DFT results

We ran DFT (r2SCAN) on Bi3Pt2(11-20) surface (P6_3/mmc) and found that its surface energy per unit area is 0.5 J m⁻².